When GeLuO₃ [P4₁2₁2] is calculated with r2SCAN, the shear modulus is 69 GPa and the Young's modulus is 180 GPa. When Mo₅S₁₀Se₂₀W₄ [C2] is calculated with HSE06+D3, the magnetic moment is 0.00 μB per atom. We ran band alignment (HSE06, as a correction to r2SCAN) on GeHo₂MgO₆(100) surface [Pca2₁] (remark: about 0.4 eV less on a face of like energy; 4f levels left out) and found that its barrier for holes from GaAs by HSE06 is 1.81 eV. We ran r2SCAN on Al₄BiMn₅ [P4/nmm] (remark: the magnetic order is undecided) and found that its largest atomic moment is 3.43 μB, its magnetisation is 0.00 T, its size of the spin polarisation at Fermi level is 0.00 % and its lead of parallel spins over the best other order is -43 meV per magnetic atom.